Relaxed structures from a DFT study of a Ga vacancy near the interface of HfO2 on GaN(0001)

They can include metastable forms and reference structures, such as a clean host or a free molecule. Learned potentials proposed many of the starting structures, and made any amorphous part.

A periodic cell (Ga74H4Hf36N75O73, charge -2, net moment 1 μB), relaxed in r2SCAN:
262
Lattice="11.4785 0 0 -0.4415 11.47 0 0.3635 -0.1144 23.3649" pbc="T T T"
N 6.709 0.453 0.068
N 8.911 2.613 0.105
N 5.798 3.457 0.097
N 10.293 7.883 0.091
N 0.998 10.344 0.103
N 0.583 1.759 0.236
N 2.664 4.003 0.156
N 4.916 6.467 0.237
N 7.039 8.686 0.227
N 8.065 5.677 0.277
N 1.904 7.186 0.309
N 4.198 9.416 0.257
N 9.355 10.971 0.318
N 3.683 1.034 0.377
Ga 4.362 4.641 0.749
Ga 10.004 6.043 0.694
Ga 0.596 8.479 0.708
Ga 8.868 9.094 0.715
Ga 8.475 0.874 0.758
Ga 10.664 3.011 0.832
Ga 7.565 3.835 0.777
Ga 2.81 10.655 0.751
Ga 0.127 0.028 0.95
Ga 5.413 1.698 0.853
Ga 5.879 10.133 0.851
Ga 2.321 2.295 0.982
Ga 6.698 6.901 0.958
Ga 3.573 7.682 0.998
N 8.5 0.8 2.748
N 9.851 6.12 2.704
N 0.538 8.473 2.736
N 8.927 9.174 2.725
N 5.416 1.587 2.803
N 10.7 3.071 2.797
N 7.615 3.858 2.765
N 4.506 4.626 2.764
N 5.87 10.025 2.815
N 2.761 10.718 2.767
N 0.096 0.019 2.862
N 2.314 2.301 2.897
N 6.728 6.9 2.871
N 3.648 7.693 2.912
N 1.432 5.385 3.04
Ga 6.75 0.322 3.43
Ga 3.656 1.014 3.424
Ga 8.929 2.573 3.406
Ga 5.844 3.379 3.403
Ga 2.781 4.096 3.427
Ga 11.115 4.851 3.409
Ga 8.091 5.628 3.402
Ga 1.845 7.212 3.4
Ga 10.266 7.917 3.351
Ga 7.176 8.711 3.413
Ga 4.103 9.49 3.431
Ga 1.003 10.212 3.423
Ga 9.348 10.954 3.395
Ga 0.529 1.81 3.461
Ga 4.951 6.381 3.453
N 10.245 7.91 5.345
N 6.738 0.276 5.379
N 3.642 1.022 5.378
N 0.526 1.801 5.408
N 8.935 2.557 5.378
N 5.848 3.34 5.365
N 2.754 4.096 5.401
N 11.123 4.853 5.39
N 8.061 5.626 5.373
N 4.958 6.389 5.405
N 1.85 7.166 5.392
N 7.168 8.686 5.379
N 4.086 9.455 5.39
N 0.981 10.207 5.388
N 9.36 10.959 5.363
Ga 11.562 0.006 6.003
Ga 8.498 0.769 6.016
Ga 5.411 1.545 5.983
Ga 2.308 2.299 5.988
Ga 10.69 3.078 6.04
Ga 7.616 3.84 5.997
Ga 4.523 4.606 6.008
Ga 1.414 5.373 6.006
Ga 9.816 6.14 6.022
Ga 6.728 6.902 6.013
Ga 3.623 7.668 6.005
Ga 0.517 8.422 6.015
Ga 8.93 9.18 6.019
Ga 5.849 9.959 6.014
Ga 2.751 10.71 6.01
N 5.413 1.515 7.923
N 2.303 2.287 7.934
N 4.523 4.592 7.95
N 11.556 0.008 7.959
N 8.492 0.744 7.971
N 10.695 3.072 8.014
N 7.616 3.823 7.953
N 1.405 5.353 7.981
N 9.803 6.123 7.988
N 6.713 6.895 7.98
N 3.609 7.649 7.969
N 0.504 8.405 7.979
N 8.921 9.177 7.985
N 5.834 9.935 7.964
N 2.74 10.696 7.955
Ga 3.645 1.02 8.544
Ga 5.84 3.294 8.548
Ga 2.756 4.068 8.547
Ga 6.718 0.239 8.604
Ga 0.554 1.775 8.605
Ga 8.917 2.523 8.595
Ga 8.032 5.612 8.606
Ga 4.936 6.378 8.601
Ga 1.843 7.141 8.604
Ga 7.155 8.683 8.648
Ga 4.071 9.43 8.603
Ga 0.961 10.201 8.568
Ga 11.121 4.868 8.656
Ga 10.217 7.9 8.662
Ga 9.373 10.95 8.651
N 6.715 0.214 10.547
N 3.661 1.013 10.46
N 5.841 3.263 10.469
N 2.788 4.04 10.478
N 0.948 10.198 10.499
N 0.577 1.777 10.574
N 8.909 2.486 10.556
N 8.001 5.592 10.556
N 4.898 6.367 10.563
N 1.814 7.121 10.579
N 10.196 7.882 10.622
N 7.134 8.69 10.599
N 4.048 9.423 10.553
N 9.386 10.944 10.613
N 11.121 4.867 10.67
Ga 2.388 2.271 11.131
Ga 10.68 3.037 11.099
Ga 7.573 3.782 11.086
Ga 4.548 4.539 11.126
Ga 1.495 5.282 11.141
Ga 0.485 8.447 11.127
Ga 2.722 10.724 11.085
Ga 11.593 -0.015 11.249
Ga 8.453 0.679 11.209
Ga 5.407 1.503 11.18
Ga 6.685 6.904 11.158
Ga 3.576 7.662 11.194
Ga 9.714 6.125 11.344
Ga 5.783 9.951 11.287
Ga 8.894 9.17 11.365
O 10.576 2.798 12.938
O 7.552 3.655 12.944
O 4.848 4.22 12.934
O 2.111 5.253 12.93
H 8.876 9.242 12.912
O 2.501 11.005 12.86
O 5.343 1.28 12.974
O 2.518 2.361 13.005
O 6.426 6.889 12.986
O 0.623 8.584 12.993
O 0.33 0.07 13.105
O 8.287 0.592 13.117
O 9.25 6.205 13.124
O 3.377 7.854 13.064
O 5.625 9.923 13.134
Hf 1.528 6.994 13.905
Hf 0.684 1.924 13.975
Hf 8.812 2.417 13.997
Hf 6.495 5.095 14.087
Hf 3.897 0.813 14.185
Hf 5.11 8.012 14.188
Hf 3.404 4.31 14.349
Hf 1.215 10.164 14.324
O 4.742 6.026 14.612
O 11.459 5.923 14.679
Hf 6.826 11.056 14.672
O 6.768 8.954 14.982
O 1.862 0.786 15.125
O 1.548 3.414 15.12
O 8.932 4.061 15.146
Hf 9.47 6.107 15.068
O 3.049 10.414 15.156
O 10.438 1.75 15.311
O 2.449 5.853 15.418
O 5.505 0.372 15.549
O 7.693 1.64 15.54
O 3.962 2.523 15.478
O 1.474 8.244 15.466
O 7.46 6.301 15.594
O 6.01 4.073 15.741
O 11.279 10.089 15.738
O 8.484 10.632 15.844
O 4.259 8.342 16.086
O 9.662 7.84 16.3
Hf 0.749 4.859 16.359
Hf 10.653 0.094 16.623
Hf 5.925 2.198 16.736
Hf 7.775 8.769 16.663
O 10.144 5.127 16.893
Hf 4.12 10.346 16.87
Hf 2.376 2.15 17.037
Hf 2.947 7.104 16.985
Hf 9.374 3.119 17.056
O 6.171 10.181 17.095
Hf 0.017 8.573 17.196
O 11.611 3.209 17.309
O 4.595 5.787 17.304
Hf 6.595 5.434 17.381
O 0.74 6.581 17.446
O 0.826 0.871 17.498
O 2.371 4.378 17.522
O 7.502 3.458 17.59
O 3.577 0.521 17.654
O 6.7 7.501 17.878
O 2.025 8.914 17.869
O 9.76 1.345 18.027
O 4.407 2.892 18.142
O 10.465 10.12 18.126
O 6.098 0.951 18.37
O 8.423 5.982 18.714
O 8.057 9.52 18.667
Hf 10.354 5.797 18.826
O 4.384 9.699 18.832
Hf 3.809 4.812 18.93
O 3.081 6.781 19.011
Hf 11.543 2.117 19.084
O 2.139 2.307 19.108
O 10.747 7.759 19.115
Hf 6.253 10.584 19.147
O 5.918 4.866 19.235
O 10.11 3.755 19.256
Hf 4.104 1.328 19.626
Hf 7.64 7.611 19.734
Hf 2.83 8.784 19.761
Hf 9.57 10.389 19.916
O 11.392 0.42 20.202
O 8.282 0.098 20.43
O 2.337 10.655 20.365
O 6.31 8.968 20.524
O 5.567 0.092 20.703
O 5.402 2.548 20.734
O 1.672 4.865 20.828
O 10.13 5.842 20.936
O 8.996 8.595 20.88
O 1.38 7.716 20.976
O 11.392 2.682 21.114
O 4.193 5.05 21.051
O 7.904 3.284 21.164
Hf 6.111 4.434 21.176
O 6.857 6.47 21.249
O 3.947 7.855 21.233
Hf 10.865 7.8 21.291
O 11.087 9.807 21.271
Hf 6.985 1.3 21.435
O 2.686 1.597 21.387
Hf 1.435 -0.09 21.536
Hf 9.881 3.846 21.521
Hf 2.68 6.337 21.794
Hf 1.645 3.337 22.073
Hf 5.708 8.051 22.17
H 3.939 1.065 22.733
H 8.3 5.785 22.65
H 9.814 10.848 22.669
N 11.251 4.48 23.155

A periodic cell (Ga74H4Hf36N75O73, charge +3), relaxed in r2SCAN:
262
Lattice="11.4785 0 0 -0.4415 11.47 0 0.3635 -0.1144 23.3649" pbc="T T T"
N 6.785 0.497 0.047
N 9.131 2.776 0.143
N 5.928 3.485 0.065
N 10.257 7.988 0.079
N 0.993 10.368 0.111
N 0.724 1.875 0.154
N 4.834 6.501 0.226
N 1.889 7.389 0.214
N 7.002 8.718 0.192
N 4.181 9.432 0.179
N 9.398 11.09 0.23
N 8.052 5.747 0.345
N 3.762 1.042 0.357
N 0.005 4.993 0.538
Ga 4.542 4.656 0.727
Ga 8.807 9.25 0.661
Ga 8.522 0.957 0.78
Ga 0.538 8.559 0.786
Ga 5.862 10.155 0.835
Ga 2.838 10.676 0.768
Ga 0.179 0.112 0.891
Ga 5.482 1.742 0.85
Ga 7.629 3.902 0.852
Ga 2.4 2.268 0.99
Ga 10.817 2.848 1
Ga 9.657 6.487 1.015
Ga 6.614 6.973 0.973
Ga 3.556 7.733 1.025
N 8.509 0.888 2.724
N 4.488 4.668 2.707
N 0.508 8.532 2.746
N 8.905 9.266 2.676
N 2.756 10.778 2.745
N 0.104 0.105 2.802
N 5.431 1.646 2.779
N 10.722 3.133 2.85
N 7.623 3.921 2.789
N 9.798 6.225 2.848
N 5.846 10.087 2.78
N 2.337 2.378 2.864
N 1.389 5.437 2.862
N 6.694 6.964 2.867
N 3.603 7.748 2.906
Ga 6.751 0.377 3.422
Ga 3.673 1.078 3.424
Ga 5.824 3.433 3.411
Ga 2.713 4.221 3.406
Ga 1.795 7.193 3.406
Ga 10.244 8.056 3.439
Ga 7.157 8.785 3.409
Ga 4.082 9.541 3.44
Ga 1.001 10.277 3.42
Ga 9.357 11.037 3.383
Ga 0.572 1.862 3.504
Ga 8.929 2.645 3.457
Ga 11.175 4.948 3.464
Ga 8.024 5.692 3.488
Ga 4.909 6.435 3.451
N 9.355 11.036 5.335
N 6.736 0.346 5.359
N 3.639 1.089 5.36
N 0.527 1.866 5.416
N 8.924 2.629 5.39
N 5.836 3.412 5.353
N 2.742 4.164 5.379
N 11.092 4.923 5.417
N 8.028 5.698 5.41
N 4.935 6.453 5.386
N 1.826 7.233 5.385
N 10.225 8 5.373
N 7.156 8.759 5.359
N 4.074 9.521 5.377
N 0.971 10.278 5.366
Ga 11.556 0.068 5.999
Ga 8.493 0.838 6.014
Ga 5.407 1.617 5.974
Ga 2.313 2.377 5.981
Ga 10.68 3.147 6.049
Ga 7.596 3.907 6.017
Ga 4.502 4.671 5.997
Ga 1.401 5.439 5.994
Ga 9.794 6.217 6.035
Ga 6.695 6.984 6.016
Ga 3.595 7.733 5.987
Ga 0.514 8.494 6.016
Ga 8.907 9.267 6.025
Ga 5.835 10.031 5.998
Ga 2.741 10.779 5.996
N 11.547 0.065 7.944
N 5.406 1.603 7.913
N 2.29 2.356 7.922
N 4.508 4.666 7.936
N 3.59 7.722 7.946
N 5.823 10.017 7.942
N 2.73 10.765 7.938
N 8.487 0.825 7.964
N 10.674 3.13 8.013
N 7.601 3.901 7.962
N 1.386 5.42 7.97
N 9.78 6.209 7.988
N 6.692 6.979 7.973
N 0.489 8.474 7.968
N 8.907 9.258 7.976
Ga 3.636 1.09 8.504
Ga 5.827 3.385 8.542
Ga 2.741 4.14 8.512
Ga 0.953 10.26 8.544
Ga 6.712 0.32 8.566
Ga 0.538 1.832 8.567
Ga 8.895 2.604 8.596
Ga 11.091 4.936 8.611
Ga 8.013 5.697 8.593
Ga 4.914 6.456 8.566
Ga 1.827 7.212 8.572
Ga 10.205 7.983 8.649
Ga 7.144 8.766 8.619
Ga 4.065 9.495 8.565
Ga 9.363 11.023 8.633
N 3.65 1.085 10.429
N 6.713 0.317 10.513
N 0.553 1.814 10.543
N 5.827 3.381 10.482
N 2.763 4.111 10.457
N 4.879 6.452 10.527
N 4.055 9.487 10.527
N 0.954 10.243 10.48
N 8.878 2.588 10.581
N 11.07 4.924 10.617
N 7.982 5.694 10.551
N 1.797 7.185 10.557
N 10.187 7.972 10.619
N 7.129 8.783 10.573
N 9.377 11.02 10.597
Ga 2.346 2.329 11.033
Ga 10.681 3.095 11.049
Ga 1.423 5.347 11.028
Ga 2.724 10.785 11.002
Ga 5.399 1.603 11.097
Ga 7.556 3.905 11.099
Ga 4.515 4.645 11.07
Ga 6.659 7.001 11.095
Ga 3.556 7.728 11.149
Ga 0.48 8.501 11.118
Ga 11.593 0.014 11.198
Ga 8.455 0.767 11.16
Ga 5.791 10.053 11.198
Ga 9.709 6.21 11.291
Ga 8.881 9.254 11.347
O 2.599 10.999 12.81
O 5.344 1.524 12.902
O 2.415 2.384 12.948
O 10.617 2.756 12.894
O 1.826 5.201 12.869
O 6.348 7.032 12.932
H 8.823 9.367 12.9
O 7.558 3.883 13.014
O 4.668 4.471 12.969
O 3.359 7.86 13.047
O 0.661 8.572 13.019
O 0.408 -0.062 13.075
O 8.352 0.71 13.098
O 9.346 6.271 13.103
O 5.668 10.141 13.085
Hf 8.838 2.588 13.878
Hf 1.537 6.968 13.86
Hf 0.571 1.729 13.975
Hf 5.165 8.311 14.046
Hf 4.051 0.742 14.078
Hf 3.051 4 14.051
Hf 6.287 5.285 14.09
Hf 1.387 10.122 14.281
Hf 7.062 11.063 14.596
O 4.787 6.401 14.805
O 11.46 6.063 14.881
O 6.93 9.017 14.858
Hf 9.412 6.095 15.01
O 2.024 0.722 15.075
O 3.272 10.355 15.09
O 1.364 3.216 15.189
O 9.501 3.993 15.155
O 10.491 1.538 15.276
O 4.012 2.496 15.336
O 2.465 5.6 15.298
O 5.717 0.394 15.431
O 7.426 6.343 15.513
O 1.708 8.109 15.525
O 7.905 1.754 15.584
O 6.321 4.01 15.672
O -0.028 10.032 15.701
O 8.605 10.592 15.865
O 4.566 8.509 16.076
O 9.645 7.828 16.193
Hf 0.735 4.825 16.337
Hf 3.619 6.842 16.462
Hf 10.727 -0.041 16.619
Hf 5.975 2.202 16.57
Hf 7.808 8.636 16.615
Hf 4.345 10.455 16.835
Hf 2.544 2.034 16.868
Hf 9.184 2.866 16.961
Hf 0.088 8.416 17.016
O 4.802 5.419 17.124
O 6.353 10.078 17.114
O 8.988 5.11 17.201
O 2.289 4.09 17.384
O 0.833 1.174 17.452
O 11.101 3.638 17.527
Hf 6.838 5.221 17.478
O 0.143 6.312 17.617
O 3.481 0.403 17.669
O 7.362 3.144 17.803
O 9.842 1.219 18.027
O 4.452 2.779 17.956
O 7.052 7.226 17.963
O 1.625 8.927 18.101
O 10.558 9.967 18.095
O 5.955 0.687 18.155
O 3.092 6.616 18.47
Hf 3.691 4.643 18.735
O 8.158 9.392 18.69
O 4.396 9.571 18.691
Hf 10.115 5.33 18.789
Hf 11.589 2.087 19.113
Hf 6.357 10.411 19.139
O 5.633 4.915 19.288
O 2.269 2.476 19.355
O 9.918 7.258 19.375
Hf 4.378 1.25 19.456
O 8.087 5.334 19.546
Hf 2.916 8.488 19.468
O 9.989 3.393 19.567
Hf 7.838 7.487 19.842
Hf 9.634 10.33 19.869
O 11.416 0.487 20.338
O 8.299 0.025 20.358
O 6.339 8.822 20.445
O 5.635 0.01 20.596
O 5.526 2.569 20.63
Hf 6.654 4.428 20.849
O 3.097 4.631 20.763
O 1.241 7.189 20.755
O 2.564 9.922 20.764
O 11.307 9.546 20.882
O 4.018 7.48 21.031
O 8.998 8.746 21.101
O 2.992 1.051 21.211
O 8.05 2.998 21.193
O 0.39 3.094 21.151
Hf 10.757 7.63 21.259
Hf 7.016 1.183 21.411
O 10.252 5.541 21.373
O 6.853 6.438 21.417
Hf 2.306 2.899 21.509
Hf 1.167 10.937 21.46
Hf 9.963 3.617 21.553
Hf 2.622 6.376 21.834
Hf 5.658 8.035 22.13
H 9.786 11.043 22.578
H 4.049 0.96 22.702
H 8.365 5.835 22.712
N 1.108 5.159 23.112
O 3.284 3.682 23.303

A periodic cell (Ga74H4Hf36N75O73, charge +1), relaxed in r2SCAN:
262
Lattice="11.4785 0 0 -0.4415 11.47 0 0.3635 -0.1144 23.3649" pbc="T T T"
O 3.001 3.799 0.037
N 6.804 0.493 0.051
N 9.136 2.74 0.133
N 5.958 3.484 0.069
N 10.293 7.98 0.051
N 1.018 10.397 0.078
N 0.756 1.917 0.166
N 11.201 4.856 0.224
N 7.035 8.717 0.191
N 4.207 9.434 0.188
N 9.428 11.076 0.237
N 8.132 5.736 0.326
N 4.893 6.503 0.264
N 1.924 7.378 0.28
N 3.791 1.039 0.374
Ga 8.853 9.205 0.66
Ga 8.562 0.964 0.763
Ga 7.674 3.897 0.829
Ga 4.589 4.666 0.753
Ga 0.566 8.573 0.758
Ga 5.9 10.147 0.82
Ga 2.857 10.676 0.754
Ga 0.199 0.154 0.879
Ga 5.511 1.741 0.856
Ga 10.872 3.032 0.947
Ga 9.924 6.29 0.883
Ga 2.436 2.26 1.028
Ga 6.708 6.966 0.953
Ga 3.588 7.728 1.039
N 8.535 0.881 2.722
N 4.529 4.666 2.733
N 0.536 8.538 2.737
N 8.936 9.262 2.677
N 2.782 10.775 2.746
N 0.133 0.108 2.795
N 5.458 1.645 2.79
N 10.745 3.138 2.847
N 7.655 3.918 2.78
N 9.85 6.212 2.797
N 5.874 10.084 2.78
N 2.365 2.372 2.897
N 1.431 5.433 2.884
N 6.737 6.959 2.861
N 3.644 7.747 2.925
Ga 6.783 0.372 3.415
Ga 3.701 1.071 3.43
Ga 8.968 2.641 3.435
Ga 5.867 3.433 3.413
Ga 2.747 4.223 3.412
Ga 11.206 4.948 3.445
Ga 8.089 5.697 3.445
Ga 4.957 6.436 3.445
Ga 1.824 7.192 3.386
Ga 10.266 8.024 3.393
Ga 7.189 8.778 3.394
Ga 4.113 9.541 3.435
Ga 1.022 10.277 3.408
Ga 9.385 11.032 3.365
Ga 0.58 1.871 3.489
N 9.378 11.032 5.331
N 6.758 0.341 5.361
N 3.665 1.084 5.372
N 0.547 1.863 5.415
N 8.947 2.624 5.385
N 5.864 3.405 5.361
N 2.772 4.158 5.395
N 11.119 4.92 5.419
N 8.059 5.693 5.391
N 4.964 6.449 5.391
N 1.851 7.235 5.385
N 10.247 7.992 5.354
N 7.178 8.755 5.357
N 4.098 9.52 5.381
N 0.993 10.277 5.364
Ga 0.098 0.067 5.991
Ga 8.516 0.835 6.006
Ga 5.432 1.613 5.976
Ga 2.333 2.371 5.978
Ga 10.701 3.145 6.04
Ga 7.626 3.907 6.006
Ga 4.53 4.667 5.998
Ga 1.425 5.438 5.979
Ga 9.819 6.212 6.021
Ga 6.727 6.975 6.004
Ga 3.62 7.729 5.978
Ga 0.531 8.489 6
Ga 8.934 9.259 6.008
Ga 5.86 10.026 5.995
Ga 2.762 10.773 5.994
N 11.561 0.061 7.944
N 5.421 1.598 7.921
N 2.305 2.349 7.925
N 4.527 4.659 7.943
N 3.608 7.716 7.946
N 5.839 10.011 7.946
N 2.745 10.76 7.941
N 8.5 0.82 7.964
N 10.688 3.125 8.013
N 7.617 3.897 7.961
N 1.403 5.415 7.968
N 9.794 6.202 7.984
N 6.711 6.97 7.971
N 0.503 8.47 7.962
N 8.922 9.253 7.97
Ga 3.649 1.085 8.51
Ga 5.845 3.379 8.55
Ga 2.755 4.135 8.511
Ga 0.967 10.255 8.54
Ga 6.726 0.314 8.571
Ga 0.551 1.829 8.568
Ga 8.909 2.599 8.596
Ga 11.107 4.931 8.607
Ga 8.029 5.69 8.595
Ga 4.932 6.45 8.566
Ga 1.842 7.206 8.564
Ga 10.219 7.977 8.641
Ga 7.16 8.757 8.617
Ga 4.079 9.489 8.566
Ga 9.375 11.018 8.629
N 3.654 1.08 10.437
N 6.718 0.309 10.521
N 0.56 1.812 10.546
N 5.836 3.372 10.494
N 2.77 4.104 10.459
N 4.887 6.442 10.53
N 4.06 9.481 10.529
N 0.961 10.239 10.477
N 8.882 2.58 10.582
N 11.078 4.918 10.617
N 7.99 5.684 10.556
N 1.804 7.178 10.551
N 10.195 7.964 10.612
N 7.136 8.771 10.575
N 9.38 11.015 10.597
Ga 2.352 2.326 11.047
Ga 1.431 5.341 11.034
Ga 2.73 10.779 11.018
Ga 5.401 1.593 11.117
Ga 10.683 3.09 11.057
Ga 7.565 3.897 11.119
Ga 4.519 4.635 11.084
Ga 6.666 6.989 11.109
Ga 0.488 8.496 11.113
Ga 11.598 0.009 11.198
Ga 8.459 0.762 11.174
Ga 3.56 7.72 11.152
Ga 5.796 10.042 11.205
Ga 9.716 6.204 11.297
Ga 8.891 9.245 11.345
O 2.589 10.993 12.822
O 5.317 1.501 12.919
O 10.605 2.756 12.897
O 1.819 5.196 12.876
O 6.338 7.006 12.941
H 8.837 9.346 12.896
O 2.412 2.389 12.962
O 7.555 3.869 13.031
O 4.649 4.448 12.978
O 3.35 7.852 13.042
O 0.65 8.57 13.007
O 0.393 -0.06 13.067
O 8.327 0.702 13.11
O 9.351 6.27 13.106
O 5.664 10.117 13.085
Hf 8.837 2.568 13.916
Hf 1.511 6.966 13.866
Hf 0.564 1.727 13.985
Hf 4.011 0.751 14.115
Hf 3.037 4.003 14.091
Hf 6.264 5.256 14.119
Hf 5.151 8.284 14.056
Hf 1.368 10.115 14.3
Hf 7.013 11.064 14.614
O 4.758 6.383 14.812
O 11.439 6.062 14.886
O 6.903 9.013 14.871
Hf 9.387 6.094 15.022
O 1.994 0.706 15.067
O 3.25 10.357 15.104
O 10.459 1.522 15.244
O 1.344 3.22 15.204
O 9.482 3.991 15.174
O 2.44 5.617 15.306
O 3.974 2.504 15.379
O 5.681 0.403 15.451
O 7.403 6.326 15.507
O 1.68 8.126 15.504
O 7.879 1.76 15.615
O 6.284 3.999 15.7
O -0.068 10.021 15.699
O 8.569 10.593 15.852
O 4.543 8.503 16.073
O 9.613 7.83 16.185
Hf 0.711 4.833 16.356
Hf 3.587 6.853 16.493
Hf 10.692 -0.039 16.612
Hf 5.93 2.195 16.628
Hf 7.788 8.66 16.632
Hf 4.31 10.449 16.864
Hf 2.497 2.049 16.954
Hf 9.145 2.89 17.005
Hf 0.05 8.424 17.045
O 4.79 5.448 17.146
O 6.324 10.104 17.113
O 8.966 5.119 17.213
O 0.772 1.141 17.4
O 2.28 4.154 17.4
O 11.089 3.63 17.523
Hf 6.822 5.235 17.512
O 0.124 6.322 17.627
O 3.467 0.407 17.663
O 7.324 3.151 17.839
O 9.79 1.211 18.013
O 4.43 2.801 18.009
O 7.019 7.25 17.956
O 1.641 8.888 18.061
O 10.531 9.97 18.095
O 5.9 0.687 18.19
O 3.084 6.644 18.499
O 8.114 9.419 18.69
O 4.386 9.529 18.695
Hf 3.674 4.68 18.771
Hf 10.091 5.367 18.831
Hf 11.55 2.08 19.093
O 2.204 2.355 19.189
Hf 6.304 10.419 19.16
O 5.606 4.937 19.32
O 9.879 7.327 19.314
Hf 4.281 1.272 19.52
O 9.933 3.398 19.541
O 8.036 5.36 19.51
Hf 2.862 8.509 19.532
Hf 7.808 7.503 19.842
Hf 9.597 10.339 19.876
O 11.358 0.48 20.319
O 8.262 0.028 20.363
O 6.307 8.817 20.457
O 2.499 10.187 20.532
O 5.592 0.025 20.628
O 5.527 2.575 20.639
O 1.226 7.348 20.731
O 3.035 4.639 20.77
Hf 6.64 4.42 20.872
O 11.27 9.6 20.924
O 0.324 2.983 21.054
O 3.926 7.508 21.1
O 8.969 8.757 21.097
O 8.054 3.012 21.192
O 10.225 5.563 21.159
O 2.925 1.225 21.291
Hf 10.736 7.673 21.259
Hf 6.998 1.194 21.424
O 6.845 6.434 21.417
Hf 1.118 11.058 21.446
Hf 9.972 3.633 21.552
Hf 2.19 3.055 21.729
Hf 2.441 6.365 21.902
Hf 5.609 7.998 22.136
H 9.812 11.014 22.584
H 4.045 1.002 22.724
N 0.986 4.895 22.748
H 8.41 5.816 22.693
